formula; symmetry; case; experiment; theory; remark; result
monoclinic W3Mo4; C2/m, #12; (1 1 0) surface plane, 8.6 Å thick; -; PBEsol; -; "mean nearest-neighbor separation 2.600 Å; distance between the top and bottom atomic planes of the slab 7.605 Å; closest atom–atom distance 2.500 Å"
RuIr; -; (0001) slab, ~9 Å thick ({0001} of the parent hexagonal lattice); -; PBE; -; density of states N(E) averaged over approximately EF ± 0.2 eV 0.914 states/eV per atom
rhombohedral NaNCO; R3m, #160; -; a = 3.576, c = 15.1 Å; PBE; -; "unit cell dimension a 3.682 Å; lattice constant c 15.19 Å"
trigonal AlGaB2P4; P3m1, #156; neutral antisite B on the P sublattice (BP) (site 2 of 4), 32 atoms/cell; -; r²SCAN; doubtful; "computed largest spacing between adjacent energy levels near the Fermi level 0.322 eV; computed energy separation between the highest filled and lowest empty states 0.000 eV"
trigonal ordered AlAs0.5Sb0.5; P3m1, #156; -; -; PBE; -; computed bandgap 0.25 eV
ordered Ga0.5Al0.5N; -; (11-20) slab, ca. 8 Å thick; -; HSE06@PBE; -; computed bandgap 3.42 eV
WC-type MoN; P-6m2; (11-20) surface, 5.7 Å film; -; SevenNet-0 (machine-learned potential); -; specific surface energy 1.24 J/m²
tetragonal Mg2SiGeAs4; I-4, #82; -; -; r²SCAN; -; volume 24.0 A^3/atom